First-principles data

Within r²SCAN+SOC, Nb2RhAl3 (space group P63/mmc) is found to have a mean density of states in a window of roughly ±0.4 eV centred on E_F of 0.555 states/eV per atom.
Nb-site Ca (Ca_{Nb}) in A15 Nb3Si (space group Pm-3n) (1 in 24) was studied in vdW-DF3-opt1, where its mean density of states in a window of roughly ±0.4 eV centred on E_F equals 0.993 states/eV per atom.
Within DFT-PBEsol, Au3Ag2Sn2 (space group C2/m) is found to have a mean density of states in a window of roughly ±0.4 eV centred on E_F of 0.318 states/eV per atom.
Mn-site In (In_{Mn}) in manganese aluminum (MnAl) (space group Pm-3m) (1 in 16) was studied in DFT-PBEsol, where its mean density of states in a window of roughly ±0.4 eV centred on E_F equals 0.933 states/eV per atom, its spin polarization near the Fermi level equals -67.70 % and its largest on-site spin moment equals 2.534 μB.
Neutral H in an interstitial position (H_{i}) in CoNiSi4 (space group Pmmn) (24-atom cell) was studied in AM05, where its mean density of states in a window of roughly ±0.4 eV centred on E_F equals 0.157 states/eV per atom.
Within DFT-PBEsol, Mg2GdAg (space group I4/mmm) is found to have a mean density of states in a window of roughly ±0.4 eV centred on E_F of 1.124 states/eV per atom and a largest on-site spin moment of 7.172 μB.
Within DFT-HSE06, a neutral La-on-Cu antisite defect (La_{Cu}) in LaY2Cu2Al7 (space group C2/m) (36-atom cell) is found to have a mean density of states in a window of roughly ±0.4 eV centred on E_F of 0.339 states/eV per atom.
Within DFT-PBEsol, the neutral O vacancy (V_{O}) (6-fold site) in Ba2PbRuO6 (space group I4/m) (30-atom cell) is found to have a mean density of states in a window of roughly ±0.4 eV centred on E_F of 0.274 states/eV per atom, a spin polarization near the Fermi level of 26.74 %, a net spin magnetization integrated over the cell of 7.966 μB and a largest on-site spin moment of 1.525 μB.
Within optB86b-vdW, yttrium hexaboride (YB6) (space group Pm-3m) is found to have a mean density of states in a window of roughly ±0.4 eV centred on E_F of 0.123 states/eV per atom.
MoSi2-type Ti2Pd was studied in DFT (LDA), where its mean density of states in a window of roughly ±0.4 eV centred on E_F equals 0.809 states/eV per atom.
ordered Ta0.25Nb0.75Fe2 (space group R3m) was studied in DFT-r2SCAN, where its mean density of states in a window of roughly ±0.4 eV centred on E_F equals 0.958 states/eV per atom, its spin polarization near the Fermi level equals 30.20 % and its largest on-site spin moment equals 2.502 μB.
Within AM05, L10 VRh is found to have a mean density of states in a window of roughly ±0.4 eV centred on E_F of 1.088 states/eV per atom.
The neutral As vacancy (V_{As}) in SrRhAs (space group P6_3/mmc) (24-atom cell) was studied in DFT (LDA), where its mean density of states in a window of roughly ±0.4 eV centred on E_F equals 0.713 states/eV per atom.
Ge-site As (As_{Ge}) in CuTiGe (space group Pnma) (25% As) was studied in DFT-r2SCAN, where its mean density of states in a window of roughly ±0.4 eV centred on E_F equals 0.604 states/eV per atom.
Within DFT-r2SCAN, the neutral Sc vacancy (V_{Sc}) (next to 10 Sc and 2 Y) in YSc7 (space group Fm-3m) (32-atom cell) is found to have a mean density of states in a window of roughly ±0.4 eV centred on E_F of 1.807 states/eV per atom.
Ge-site In (In_{Ge}) (site 4 of 8) in ordered Sn0.1Ge0.8Si0.1 (space group R3m) (1 in 24) was studied in DFT (LDA), where its mean density of states in a window of roughly ±0.4 eV centred on E_F equals 0.131 states/eV per atom.
Ru-site Sn (Sn_{Ru}) in Ti4RuAlN2 (space group P-6m2) (1 in 4) was studied in DFT-HSE06, where its mean density of states in a window of roughly ±0.4 eV centred on E_F equals 0.352 states/eV per atom.
Within r²SCAN+SOC, Ga-site Zn (Zn_{Ga}) in MgHfRhGa (space group F-43m) (1 in 8) is found to have a mean density of states in a window of roughly ±0.4 eV centred on E_F of 0.442 states/eV per atom.
A neutral Ag interstitial in Ag14GaSn (space group Amm2) (32-atom cell) was studied in vdW-DF-cx, where its mean density of states in a window of roughly ±0.4 eV centred on E_F equals 0.252 states/eV per atom.
Within DFT-HSE06, SrPd6Sb4 (space group P-6m2) is found to have a mean density of states in a window of roughly ±0.4 eV centred on E_F of 0.352 states/eV per atom.
MgHfAs (space group Fmmm) was studied in BLYP, where its mean density of states in a window of roughly ±0.4 eV centred on E_F equals 0.395 states/eV per atom.
Within DFT-PBEsol, the neutral Si vacancy (V_{Si}) in YRuSi (space group P4/nmm) (24-atom cell) is found to have a mean density of states in a window of roughly ±0.4 eV centred on E_F of 0.792 states/eV per atom.
Within AM05, Ag3Au3O4 (space group R-3m) is found to have a mean density of states in a window of roughly ±0.4 eV centred on E_F of 0.507 states/eV per atom and an alloy formation enthalpy from the R-3m parent compounds Ag3O2 and Au3O2 of -4.021 meV/atom.
Within MS0, SbAs3Te3 (space group Cm) is found to have a mean density of states in a window of roughly ±0.4 eV centred on E_F of 0.169 states/eV per atom.
Within DFT-PBEsol, ordered ScSe0.25S0.75 (space group P6_3/mmc) is found to have a mean density of states in a window of roughly ±0.4 eV centred on E_F of 0.439 states/eV per atom.
Within AM05, the neutral Mo vacancy (Vac_{Mo}) (site 3 of 3) in V3Mo5N8 (space group P-3m1) (32-atom cell) is found to have a mean density of states in a window of roughly ±0.4 eV centred on E_F of 0.475 states/eV per atom.
Within HISS, Si-site Be (Be_{Si}) in ditantalum silicide (Ta2Si) (space group I4/mcm) (6.25% Be) is found to have a mean density of states in a window of roughly ±0.4 eV centred on E_F of 0.377 states/eV per atom.
Within DFT-r2SCAN, a neutral Hf-on-vanadium antisite defect (Hf_{V}) (site 2 of 2) in HfV3C4 (space group R-3m) (32-atom cell) is found to have a mean density of states in a window of roughly ±0.4 eV centred on E_F of 0.423 states/eV per atom.
The neutral Cu vacancy (V_{Cu}) (next to 4 In and 8 Ni) in Ni5Cu3In4 (space group P2/m) (24-atom cell) was studied in r²SCAN+SOC, where its mean density of states in a window of roughly ±0.4 eV centred on E_F equals 0.517 states/eV per atom.
Within DFT-r2SCAN, the neutral Au vacancy (V_{Au}) in Au2SnSb2 (space group R-3m) (35-atom cell) is found to have a mean density of states in a window of roughly ±0.4 eV centred on E_F of 0.455 states/eV per atom.
The neutral Se vacancy (V_{Se}) in ordered FeS0.5Se0.5 (space group P4mm) (32-atom cell) was studied in r²SCAN+rVV10, where its mean density of states in a window of roughly ±0.4 eV centred on E_F equals 0.893 states/eV per atom, its spin polarization near the Fermi level equals -15.23 %, its net spin magnetization integrated over the cell equals 47.12 μB and its largest on-site spin moment equals 2.987 μB.
Within DFT-r2SCAN, LaPdGa (space group P-6m2) is found to have a mean density of states in a window of roughly ±0.4 eV centred on E_F of 0.709 states/eV per atom.